Computed values

crystal & symmetry & system & method & remark & result \\
\hline
vanadium selenide VSe & No. 194 & - & PBEsol & not the ground state & density of states within about 0.2 eV of the Fermi energy 0.964 states/eV per atom; avg. Fermi velocity v$_F$ 2.248 10⁵ m/s; spin polarization P close to the Fermi level 43.18 %; max. atomic spin moment m$_s$ 1.816 μB \\
BeZn$_2$Se$_2$Te & No. 156 & +2.25% equibiaxial strain in (10$\bar{1}$0) & PBEsol & - & effective mass of electrons 0.11 m₀ \\
SrLaPSe & No. 160 & - & MACE-MPA-0+D3(BJ) (machine-learned potential) & - & second-order elastic constant C$_{44}$ 43.26 GPa; isotropic Poisson ratio (VRH) 0.241; longitudinal sound speed in the polycrystalline material 4.604 km s⁻¹; transverse sound velocity v$_t$ of the polycrystalline aggregate 2.688 km s⁻¹; Debye temperature Θ$_D$ from the average sound velocity 290.1 K \\
VMnIr$_2$ intermetallic & No. 123 & - & PBEsol & doubtful; without LO-TO splitting & top zone-centre optical mode 236 cm-1 \\